According to r²SCAN, the Mo-P pair (Mo_W–P_Se) in 2H-tungsten(IV) selenide (2H phase, at the experimental lattice parameters, q = -1) (remark: such values missed their lab check, which had only other elements) has an initial-state W 4f binding-energy shift from the perfect crystal (mean over 2 atoms 2.6 Å from the defect's centre) of -0.61 eV, an initial-state Se 3d binding-energy shift from the perfect crystal (mean over 2 atoms 2.6 Å from the defect's centre) of -0.41 eV, an initial-state Se 3d binding-energy shift from the perfect crystal (one atom 2.7 Å from the defect's centre) of -0.45 eV, an initial-state Se 3d binding-energy shift from the perfect crystal (mean over 4 atoms 3.5 Å from the defect's centre) of -0.40 eV, an initial-state W 4f binding-energy shift from the perfect crystal (mean over 2 atoms 3.5 Å from the defect's centre) of -0.34 eV and an initial-state Se 3d binding-energy shift from the perfect crystal (mean over 3 atoms 4.2 Å from the defect's centre) of -0.38 eV.